Calculated properties

| Crystal | Space group | Case | Method | Remark | Result |
|---|---|---|---|---|---|
| ZrHfO₄ | Pc | F_O-Va_Zr complex, ordered alloy, ground-state structure in each charge state | r2SCAN | not checked against measurements | relaxation volume (charge state -1, electron reservoir at the VBM) 4.3 Å³; charge-state -1 relaxation volume, Fermi level pinned to the conduction band edge 2.3 Å³; formation energy shift per percent of tensile biaxial (001) strain, q = -1, at E_F = E_V 31 meV/%; formation energy change per unit tensile strain under [100] uniaxial stress, q = -1, E_F at the valence band maximum 81 meV/% |
| O-deficient t-ZrO₂ (P42/nmc) with 6.25% of O sites vacant and uncompensated | - | supercell of Zr₃₂O₆₀, σ_ij = 0 for all components | r2SCAN+rVV10 | - | effective number of nearest neighbors of Zr 6.4; average bond length l_av of Zr 2.158 Å; effective number of nearest neighbors of O 3.4; average bond length l_av of O 2.157 Å |
| amorphous form of InGaZnO₄ | - | O atom (bonded to 1 Ga and 3 Zn; 3.56 Å from the defect) at an O vacancy (charge +2; the missing O was bonded to 1 In, 1 Ga and 1 Zn; nearest metals In at 2.2 Å, Ga at 2.4 Å, Zn at 2.7 Å, Zn at 2.8 Å and In at 3.2 Å) | LAK on r2SCAN geometries | such values missed their lab check; a learned potential made the glass | ¹⁷O C_Q 3.00 MHz |
| one N atom replacing one O atom in amorphous In-Ga-Zn oxide (In:Ga:Zn atomic ratio 1:2:1) | - | at an O site with original bond lengths of 1.84 and 1.87 Å (Ga–O) and 2.33 Å (Zn–O) | HSE06 (relaxed in HSE06) | a learned potential made the glass; not checked against measurements, and a related check on crystals missed; the RPA puts such levels lower in energy; one site in one model | (1-/1+) charge transition level below the CBM 0.93 eV |